1. gaseous TiH(iPr)3⁻, doublet, anion of: hydridotriisopropyltitanium: ωB97X-D3(BJ) distance between the central Ti atom and a coordinating H atom 1.842 Å, shortest Ti–C bond length (central atom to ligand) 2.161 Å, max. central atom-ligand distance d(Ti-C) 2.175 Å, smallest C–Ti–C bond angle 103 degrees, ∠(C–Ti–C)_max 114 degrees, minimum bond angle θ(C–Ti–H) 106 degrees